First-principles data

crystal; symmetry; functional; result
orthorhombic As2GaIn; Cmmm; r2SCAN meta-GGA; "G_VRH 25.11 GPa; VRH Young's modulus 65.94 GPa; Poisson's ratio (Voigt–Reuss–Hill average) 0.313; HV (empirical estimate) 3.792 GPa; vL (polycrystal) 4.222 km/s; polycrystalline transverse sound velocity 2.204 km/s"
zinc-blende AlP; F-43m; DFT (PBEsol); "G_VRH 45.79 GPa; VRH Young's modulus 116.9 GPa; elastic constant C11 128.0 GPa; elastic constant C12 66.39 GPa; elastic constant C44 59.70 GPa; Poisson's ratio (Voigt–Reuss–Hill average) 0.276"